Calculated properties

At the r²SCAN level, tetragonal Co1 Fe1 Si2 Sr1 (I-4m2) shows a net magnetic moment μ of 0.13 μB/atom.
According to r²SCAN, tetragonal Cr1 Ga2 Pd9 (P4/mmm) has a net magnetic moment μ of 0.00 μB/atom.
According to r²SCAN, CaNpRh5P2 (P4/mmm) has a net magnetic moment μ of 0.00 μB/atom.
According to r²SCAN, monoclinic C1 Co2 Ge2 Sr2 (C2/m) has a net magnetic moment μ of 0.00 μB/atom.
According to r2SCAN+rVV10, orthorhombic In1 Na1 Np1 S4 (Imma) has a net magnetic moment μ of 0.00 μB/atom.
At the r²SCAN level, tetragonal Rh2 V1 Zn1 (P4/mmm) shows a net magnetic moment μ of 0.26 μB/atom.
According to r²SCAN, tetragonal B1 C1 Fe1 La1 (P4/nmm) has a net magnetic moment μ of 0.00 μB/atom.
According to r2SCAN+U, rhombohedral Cr1 F6 Mo1 (R-3) has a net magnetic moment μ of 0.00 μB/atom.
At the r²SCAN level, tetragonal Co1 Cu1 N1 Sr2 (P4/mmm) shows a net magnetic moment μ of 0.00 μB/atom.
At the r²SCAN level, tetragonal Ga2 Ir4 Mg1 Ni1 (P4/mmm) shows a net magnetic moment μ of 0.25 μB/atom.
At the r2SCAN+U level, monoclinic Cu1 Na2 O7 P2 (P2<sub>1</sub>/c) shows a net magnetic moment μ of 0.08 μB/atom.
According to r²SCAN, cubic B6 Co21 Sb2 (Fm-3m) has a net magnetic moment μ of 0.86 μB/atom.
According to r²SCAN, tetragonal Ag1 Co4 Sc5 (P4/mmm) has a net magnetic moment μ of 0.00 μB/atom.
According to r²SCAN, monoclinic Mg1 Rh5 (Cm) has a net magnetic moment μ of 0.10 μB/atom.
According to r²SCAN, tetragonal Ba2 F8 Np1 Tl1 (I-4m2) has a net magnetic moment μ of 0.00 μB/atom.
According to r²SCAN, orthorhombic Al1 Y2 (Cmcm) has a net magnetic moment μ of 0.00 μB/atom.
According to r2SCAN+U, Na4CuPoO6 (C2/c) has a net magnetic moment μ of 0.08 μB/atom.
According to r²SCAN, trigonal ordered Ta<sub>0.5</sub>Nb<sub>0.5</sub>Mn<sub>2</sub> (P-3m1) has a net magnetic moment μ of 0.00 μB/atom.
At the r²SCAN level, tetragonal Au2 Si2 U1 (P4/nmm) shows a net magnetic moment μ of 0.00 μB/atom.
According to r2SCAN+U+rVV10, rhombohedral Cl3 Cr1 Hg1 (R-3) has a net magnetic moment μ of 0.60 μB/atom.
According to r²SCAN, trigonal Ce1 Ge2 Li1 Mg2 (P-3m1) has a net magnetic moment μ of 0.00 μB/atom.
According to r²SCAN, CsBaNp2O7 (P4/mmm) has a net magnetic moment μ of 0.09 μB/atom.
At the r²SCAN level, Rb3Zn2F9 (R-3c) shows a net magnetic moment μ of 0.14 μB/atom.
At the r2SCAN+U+rVV10 level, triclinic Br3 Ti1 (P-1) shows a net magnetic moment μ of 0.25 μB/atom.